DFT results

1. tetragonal Ga2CuTe4(101) surface (space group I-42m, No. 121), film 10.3 angstroms in thickness: DFT-HSE06 density of states within about 0.2 eV of the Fermi level 0.514 states/eV per atom
2. orthorhombic IrV5(100) surface (space group Cmmm, No. 65), film 8.5 angstroms in thickness: HSEsol density of states within about 0.2 eV of the Fermi level 0.673 states/eV per atom
3. tetragonal Al3CuRu2(100) surface (space group P4/nmm, No. 129), film 8.5 angstroms in thickness: DFT-PBEsol density of states within about 0.2 eV of the Fermi level 0.539 states/eV per atom
4. Nb5In2 (space group C2/m), (100) surface, 14.9 Å film: DFT (LDA) density of states within about 0.2 eV of the Fermi level 0.836 states/eV per atom
5. tetragonal Cu5Ta(110) surface (space group P4/mmm, No. 123), film 7.7 angstroms in thickness: DFT-HSE06 density of states within about 0.2 eV of the Fermi level 0.454 states/eV per atom
6. La2SnO, (001) film, about 9 Å thick (on the ordered crystal's own axes): optB88-vdW density of states within about 0.2 eV of the Fermi level 0.264 states/eV per atom
7. monoclinic FeAs4(001) surface (space group C2/m, No. 12), film 9.3 angstroms in thickness: DFT-HSE06 density of states within about 0.2 eV of the Fermi level 0.326 states/eV per atom
8. PtAg2 (space group P2/m), (100) surface, 13.9 Å film: WC density of states within about 0.2 eV of the Fermi level 0.432 states/eV per atom
9. rhombohedral Ni4PdCo2(11-20) surface (space group R3m, No. 160), film 6.3 angstroms in thickness: DFT-r2SCAN density of states within about 0.2 eV of the Fermi level 0.998 states/eV per atom, spin polarisation near the Fermi level -70.84 %, largest spin moment on one atom 2.067 μB
10. Y3Se2S2 (space group C2/m), (001) surface, 6.8 Å film: DFT-r2SCAN density of states within about 0.2 eV of the Fermi level 0.358 states/eV per atom
11. hexagonal InNi2Mg (space group P6_3/mmc, No. 194): v2-sregTM density of states within about 0.2 eV of the Fermi level 0.612 states/eV per atom
12. orthorhombic WV(100) surface (space group Cmmm, No. 65), film 4.6 angstroms in thickness: DFT-PBEsol density of states within about 0.2 eV of the Fermi level 1.834 states/eV per atom
13. monoclinic SnPd8Sb2(100) surface (space group C2/m, No. 12), film 13.8 angstroms in thickness: DFT-r2SCAN density of states within about 0.2 eV of the Fermi level 0.407 states/eV per atom
14. LaCu2P2 (space group P-3m1), (10-11) surface, 12.1 Å film: DFT-PBEsol density of states within about 0.2 eV of the Fermi level 0.667 states/eV per atom
15. TiTaNb2C3 (space group R3m): DFT-HSE06 density of states within about 0.2 eV of the Fermi level 0.379 states/eV per atom
16. orthorhombic ZnSc2N(001) surface (space group Cmcm, No. 63), film 6.6 angstroms in thickness: HISS density of states within about 0.2 eV of the Fermi level 0.637 states/eV per atom